Calculated properties

Q: What does PBEsol + harmonic transition-state theory on rescaled r2SCAN geometries and vibrations give for N migration by the interstitial mechanism in RhAl [Pm-3m] (under 1 bar of N2, as if the solution stayed dilute and no compound formed) (remark: not checked against measurements)?
A: The common logarithm of the permeability coefficient in atoms per metre per second at 100 °C is -19.9, the common logarithm of the permeability coefficient in atoms per metre per second at 400 °C is -3.0 and the common logarithm of the permeability coefficient in atoms per metre per second at 800 °C is 4.9.

Task: estimate the r2SCAN+rVV10 + harmonic transition-state theory on rescaled r2SCAN geometries and vibrations result for diffusion of interstitial H in molybdenum monophosphide [P-6m2] (tunneling neglected, along the fastest direction [001], p(H2) = 1 bar, assuming a dilute solution and no compound formation) (remark: not checked against measurements).
Answer: common logarithm of the permeability coefficient in atoms per metre per second at 100 °C -6.1, common logarithm of the permeability coefficient in atoms per metre per second at 400 °C 5.2 and common logarithm of the permeability coefficient in atoms per metre per second at 800 °C 10.5

Task: estimate the PBEsol + harmonic transition-state theory on rescaled RPBE geometries and vibrations result for diffusion of interstitial N in cobalt metal [Fm-3m] (ferromagnetic, NH3 and H2 partial pressures of 1 bar each, assuming a dilute solution and no compound formation) (remark: the same calculation in RPBE missed its lab check on diffusivities; beyond the dilute limit, so only a formal value).
Answer: common logarithm of the permeability coefficient in atoms per metre per second at 800 °C 13.3

Task: estimate the RPBE + harmonic transition-state theory on rescaled r2SCAN geometries and vibrations result for diffusion of interstitial O in Mo3Al [Pm-3n] (p(H2O) = p(H2) = 1 bar, assuming a dilute solution and no compound formation) (remark: not checked against measurements).
Answer: common logarithm of the permeability coefficient in atoms per metre per second at 100 °C -19.6, common logarithm of the permeability coefficient in atoms per metre per second at 400 °C -1.6 and common logarithm of the permeability coefficient in atoms per metre per second at 800 °C 6.9

Q: What does PBEsol + harmonic transition-state theory on rescaled r2SCAN geometries and vibrations give for diffusion of interstitial Cl in tantalum metal [Im-3m] (p(HCl) = p(H2) = 1 bar, assuming a dilute solution and no compound formation) (remark: not checked against measurements)?
A: The common logarithm of the permeability coefficient in atoms per metre per second at 100 °C is -31.9, the common logarithm of the permeability coefficient in atoms per metre per second at 400 °C is -10.1 and the common logarithm of the permeability coefficient in atoms per metre per second at 800 °C is 0.0.

Task: estimate the PBEsol + harmonic transition-state theory on rescaled r2SCAN geometries and vibrations result for S migration by the interstitial mechanism in TiAl [P4/mmm] (in the fastest direction, along [001], under 1 bar each of H2S and H2, as if the solution stayed dilute and no compound formed) (remark: not checked against measurements; run without spin, though r2SCAN would give the crystal moments).
Answer: common logarithm of the permeability coefficient in atoms per metre per second at 100 °C -9.5, common logarithm of the permeability coefficient in atoms per metre per second at 400 °C 3.8 and common logarithm of the permeability coefficient in atoms per metre per second at 800 °C 10.1

Q: What does RPBE + harmonic transition-state theory on rescaled r2SCAN geometries and vibrations give for diffusion of interstitial P in ruthenium metal [P63/mmc] (∥ [001] (fastest axis), P_PH3 = P_H2 = 1 bar, dilute behavior assumed, formation of compound phases excluded) (remark: not checked against measurements; the small cell strains the interstitial, raising its energy; the small cell strains the saddle, raising its energy)?
A: The common logarithm of the permeability coefficient in atoms per metre per second at 100 °C is -32.4, the common logarithm of the permeability coefficient in atoms per metre per second at 400 °C is -7.8 and the common logarithm of the permeability coefficient in atoms per metre per second at 800 °C is 3.7.

Task: estimate the r2SCAN+rVV10 + harmonic transition-state theory on rescaled r2SCAN geometries and vibrations result for diffusion of interstitial O in wolfram [Pm-3n] (p(H2O) = p(H2) = 1 bar, assuming a dilute solution and no compound formation) (remark: the same calculation in r2SCAN missed its lab check on diffusivities).
Answer: common logarithm of the permeability coefficient in atoms per metre per second at 100 °C -21.3, common logarithm of the permeability coefficient in atoms per metre per second at 400 °C -2.9 and common logarithm of the permeability coefficient in atoms per metre per second at 800 °C 5.8

Q: What does PBEsol + harmonic transition-state theory on rescaled r2SCAN geometries and vibrations give for diffusion of interstitial H in Ti2CN [I41/amd] (tunneling neglected, along the fastest direction [001], p(H2) = 1 bar, assuming a dilute solution and no compound formation) (remark: not checked against measurements)?
A: The common logarithm of the permeability coefficient in atoms per metre per second at 100 °C is -6.6, the common logarithm of the permeability coefficient in atoms per metre per second at 400 °C is 4.9 and the common logarithm of the permeability coefficient in atoms per metre per second at 800 °C is 10.2.

Task: estimate the r2SCAN + harmonic transition-state theory result for diffusion of interstitial O in titanium trialuminide [I4/mmm] (along the fastest axis, almost isotropic, O2 pressure of 1 bar, dilute-solution approximation, compound formation neglected) (remark: not checked against measurements; beyond the dilute limit, so only a formal value).
Answer: common logarithm of the permeability coefficient in atoms per metre per second at 100 °C 43.8, common logarithm of the permeability coefficient in atoms per metre per second at 400 °C 32.2 and common logarithm of the permeability coefficient in atoms per metre per second at 800 °C 27.1

Q: What does PBEsol + harmonic transition-state theory on rescaled r2SCAN geometries and vibrations give for diffusion of interstitial N in hafnium metal [P63/mmc] (along the fastest axis, almost isotropic, N2 pressure of 1 bar, dilute-solution approximation, compound formation neglected) (remark: the same calculation in r2SCAN missed its lab check on diffusivities; beyond the dilute limit, so only a formal value)?
A: The common logarithm of the permeability coefficient in atoms per metre per second at 100 °C is 36.4, the common logarithm of the permeability coefficient in atoms per metre per second at 400 °C is 28.3 and the common logarithm of the permeability coefficient in atoms per metre per second at 800 °C is 24.6.

Q: What does RPBE + harmonic transition-state theory on rescaled r2SCAN geometries and vibrations give for diffusion of interstitial O in titanium disilicide [Cmcm] (∥ [001] (fastest axis), P_H2O = P_H2 = 1 bar, dilute behavior assumed, formation of compound phases excluded) (remark: not checked against measurements; reaching this path from the most stable site may cost more)?
A: The common logarithm of the permeability coefficient in atoms per metre per second at 100 °C is -14.5, the common logarithm of the permeability coefficient in atoms per metre per second at 400 °C is 0.9 and the common logarithm of the permeability coefficient in atoms per metre per second at 800 °C is 8.3.

Q: What does RPBE + harmonic transition-state theory on rescaled r2SCAN geometries and vibrations give for diffusion of interstitial B in scandium trialuminide [Pm-3m] (p(B2H6) = p(H2) = 1 bar, assuming a dilute solution and no compound formation) (remark: not checked against measurements)?
A: The common logarithm of the permeability coefficient in atoms per metre per second at 100 °C is -11.9 and the common logarithm of the permeability coefficient in atoms per metre per second at 400 °C is 5.7.

Task: estimate the PBEsol + harmonic transition-state theory on rescaled r2SCAN geometries and vibrations result for diffusion of interstitial O in platinum dialuminide [Fm-3m] (p(H2O) = p(H2) = 1 bar, assuming a dilute solution and no compound formation) (remark: not checked against measurements; a lower, broken-up form of the interstitial isn't counted).
Answer: common logarithm of the permeability coefficient in atoms per metre per second at 100 °C 6.2, common logarithm of the permeability coefficient in atoms per metre per second at 400 °C 12.6 and common logarithm of the permeability coefficient in atoms per metre per second at 800 °C 15.7

Q: What does r2SCAN+rVV10 + harmonic transition-state theory on rescaled r2SCAN geometries and vibrations give for diffusion of interstitial O in molybdenum [Im-3m] (p(H2O) = p(H2) = 1 bar, assuming a dilute solution and no compound formation) (remark: the same calculation in r2SCAN missed its lab check on diffusivities; in at least one functional the barrier is too small to resolve; rough, as the barrier is comparable to kT)?
A: The common logarithm of the permeability coefficient in atoms per metre per second at 100 °C is -7.5, the common logarithm of the permeability coefficient in atoms per metre per second at 400 °C is 4.8 and the common logarithm of the permeability coefficient in atoms per metre per second at 800 °C is 10.7.

Q: What does r2SCAN + harmonic transition-state theory give for O migration by the interstitial mechanism in RuAl [Pm-3m] (under 1 bar of O2, as if the solution stayed dilute and no compound formed) (remark: not checked against measurements; beyond the dilute limit, so only a formal value)?
A: The common logarithm of the permeability coefficient in atoms per metre per second at 100 °C is 7.5, the common logarithm of the permeability coefficient in atoms per metre per second at 400 °C is 12.2 and the common logarithm of the permeability coefficient in atoms per metre per second at 800 °C is 14.5.